Simulation summary

According to rSCAN, Mn₂Cu₄SiGeS₈ [Pm] has a hole effective mass mh* harmonically averaged over directions of 0.601 mₑ and a highest spin magnetic moment among all atomic sites of 4.235 Bohr magnetons.
At the PBE+D3(BJ) level, a sheet of W2MoS4Se2 [Cm] (1 layer) shows a hole effective mass mh* harmonically averaged over directions of 0.506 mₑ.
At the MS2 level, a sheet of Cr2I2ClBr3 (remark: doubtful) shows a hole effective mass mh* harmonically averaged over directions of 3.815 mₑ.
According to DFT (LDA), GaInSeTe [C2] has a hole effective mass mh* harmonically averaged over directions of 0.438 mₑ.